Simulation summary

Calculations on silver diffusion by exchange with a vacancy in AlIr (Pm3̄m, cubic) (Ir-site substitutional–vacancy pair, vacancy also on the Ir site) with r2SCAN yield a silver Bader net charge in the minimum-energy state of -0.90 e, a magnetic moment of Ag in the lowest-energy state of 0 μB, a defect-induced volume change upon relaxation, lowest-energy state of -1.2 Å^3, a shortest Ag-Al distance in the lowest-energy state of 2.61 Å and a shortest Ag-Ir distance in the lowest-energy state of 2.99 Å.

With r2SCAN, we obtain for an extra Ag atom in fluorosilicate glass (SiOF) with 7% F (charge 0, mean over cells' lowest sites) (remark: the glass is a bond-switching model) a q_Bader(Ag) of 0.12 e and a total spin moment of the cell of 1 μB.

Calculations on silver diffusion by exchange with a vacancy in AlSc (Pm3̄m, cubic) (Sc-site substitutional–vacancy pair, vacancy also on the Sc site) with r2SCAN yield a QTAIM (Bader) net atomic charge of Ag at the saddle point of -1.08 e, a magnetic moment of Ag at the transition state of 0 μB, a V_rel (saddle point) of -5.6 Å^3, a d_min(Ag-Al) at the TS of 2.71 Å and a d_min(Ag-Sc) at the TS of 2.94 Å.

With r2SCAN, we obtain for cleavage through a sheet of Ag on Ru sites in the (0001) plane of Ru (P63/mmc) (3.95 Ag per nm² or 1 per 4 primitive cells of the plane, neutral cell, cut between atomic planes 2.13 Å apart, with Ag on the relaxed surface after cleaving) an Ag Bader charge of -0.10 e, a minimum Ag-Ru distance of 2.739 Å and a height of silver relative to the outermost substrate atom of 0.43 Å.

Calculations on Ag migration by the vacancy mechanism in OsAl (Pm-3m) (on Al's site, paired with a vacancy of Al) with r2SCAN (remark: in the lowest pair an atom of Os has filled the Al vacancy and left its own site empty) yield a silver Bader net charge in the minimum-energy state of -0.16 e, a magnetic moment of Ag in the lowest-energy state of 0 μB, a defect-induced volume change upon relaxation, lowest-energy state of 2.2 Å^3, a shortest Ag-Os distance in the lowest-energy state of 2.62 Å and a shortest Ag-Al distance in the lowest-energy state of 2.82 Å.

Calculations on silver replacing tantalum in N₃Ta₄ (I4/mmm, tetragonal) (rocksalt superstructure with ordered vacancies, minimum over the inequivalent sites) with r2SCAN yield an Ag Bader charge of 0.04 e, a local magnetic moment on Ag of 0 μB, an Ω_rel of 3.5 Å^3, a minimum Ag-N distance of 2.38 Å and a minimum Ag-Ta distance of 2.73 Å.

Calculations on an extra Ag atom in hydrogenated amorphous silicon carbonitride (SiCN:H) with 39% H (charge 0, mean over cells' lowest sites) with r2SCAN (remark: the glass is a bond-switching model) yield a q_Bader(Ag) of 0.07 e and a total spin moment of the cell of 1 μB.

Calculations on an extra Ag atom in amorphous silicon oxycarbide with 9% C and no H (charge 0, mean over cells' lowest sites) with r2SCAN (remark: the glass is a bond-switching model) yield a q_Bader(Ag) of 0.28 e and a total spin moment of the cell of 1 μB.

Calculations on Ag_i in amorphous La₂O₃ (charge state 0, averaged over the lowest-energy site in each cell) with r2SCAN (remark: a learned potential made the glass) yield a q_Bader(Ag) of -0.03 e and a total spin moment of the cell of 1 μB.

With r2SCAN, we obtain for silver diffusing interstitially in CHf (Fm3̄m, cubic) a QTAIM (Bader) net atomic charge of Ag at the saddle point of -0.12 e, a magnetic moment of Ag at the transition state of 0 μB, a V_rel (saddle point) of 27.0 Å^3, a d_min(Ag-C) at the TS of 1.99 Å and a d_min(Ag-Hf) at the TS of 2.26 Å.

Calculations on silver at a substitutional site in Mo (Im3̄m, cubic) (108-atom host supercell) with r2SCAN yield an Ag Bader charge of -0.61 e, a minimum Ag-Mo distance of 2.79 Å, an off-center displacement of Ag of 0.00 Å, a CN(Ag) of 14, an Ω_rel of 1.5 Å^3 and a hydrostatic component of the elastic dipole, Tr(P)/3 of 2.5 eV.

With r2SCAN, we obtain for Ag_i in amorphous Zn₂SiO₄ (charge state -1, averaged over the lowest-energy site in each cell) (remark: a learned potential made the glass) a q_Bader(Ag) of 0.16 e and a total spin moment of the cell of 0.0 μB.

With r2SCAN, we obtain for an extra Ag atom in porous organosilicate glass (SiCOH) with two methyl groups to three Si (charge +1, mean over cells) (remark: the glass is a bond-switching model) a Bader atomic charge of Ag at the migration starting point of 0.73 e, a net spin moment at the initial site of the migration path of 0.0 μB, a nearest-neighbour distance of Ag in the initial state of migration of 2.25 Å and a host strain energy at the start of the migration path of 0.48 eV.